First-principles data

LAK on r2SCAN geometries run on amorphous multicomponent oxide with In, Ga and Zn cations in a mole ratio of 10:1:1, In atom (bonded to 5 O; 3.08 Å from the defect) at interstitial H (charge -1; as a hydroxyl; nearest metals Ga at 2.4 Å, In at 2.8 Å, In at 3.0 Å, In at 3.1 Å and In at 3.1 Å) (remark: such values missed their lab check, which had only other elements; a learned potential made the glass; metals trap two of the electrons, and in HSE06 such forms are almost never as stable as charge +1; includes a lasting rearrangement of the glass) finished: C_Q(¹¹⁵In) = 136 MHz
ωB97X-D3(BJ) run on gaseous InCpMe2⁺, doublet, cation of: (cyclopentadienyl)dimethylindium finished: shortest centre–ligand In–C bond distance = 2.101 Å, largest In–C separation between centre and ligand = 3.064 Å, C–In–C angle = 156 deg, minimum C–In–Cp angle = 97 deg, widest C-In-Cp bond angle = 107 deg